Compound & Space group & Case & Functional & Result \\
\hline
Al8SbAs7 & F-43m & Ge on Sb's site, an ordered alloy & DD-RSH-CAM & nearest-neighbour distance d$_{NN}$ of Ge (neighbour: Al), charge 0 2.43 Å; Δr(Ge) from the lattice site, q = 0 0.07 Å; nearest-neighbour distance d$_{NN}$ of Ge (neighbour: Al), charge -1 2.41 Å; Δr(Ge) from the lattice site, q = -1 0.01 Å \\
ordered In$_{0.25}$Al$_{0.75}$As & P-43m & Ge at the As position, an ordered alloy & DD-RSH-CAM & nearest-neighbour distance d$_{NN}$ of Ge (neighbour: Al), charge +1 2.49 Å; Δr(Ge) from the lattice site, q = +1 0.26 Å; nearest-neighbour distance d$_{NN}$ of Ge (neighbour: Al), charge 0 2.47 Å; Δr(Ge) from the lattice site, q = 0 0.11 Å \\